First-principles data

At the r²SCAN level, an O atom (bonded to 3 Ga; 1.98 Å from the defect) at interstitial H (charge -1; as a hydroxyl; nearest metals Ga at 2.5 Å, Zn at 2.6 Å, Ga at 2.6 Å, In at 2.8 Å and Ga at 3.0 Å) in a-InGaZnO<sub>4</sub> cooled at a rate of 270 × 10¹² K/s (remark: not checked against measurements; a learned potential made the glass; metals trap two of the electrons, and in HSE06 such forms are almost never as stable as charge +1; includes a lasting rearrangement of the glass; without the cell's charged background, about 0.2 eV higher per unit of positive charge; with the core hole its sign may differ) shows an initial-state O 1s binding-energy shift (relative to its element's mean in the defect-free film) of 1.29 eV and an initial-state O 1s binding-energy shift (relative to the same atom without the defect) of 0.69 eV.